At the r2SCAN+rVV10 level, the reaction C(CH3)3* → H* + CH2C(CH3)2(g) (β-hydride elimination; the group's β H atom goes to the In atom that bore the alkyl) at two bonded surface atoms (In-C(CH3)3 and bare P) on otherwise clean 2×2-reconstructed InP(111)A (1.80 nm² surface cell) shows a r(H-In), bond formed, in the product geometry of 1.74 Å.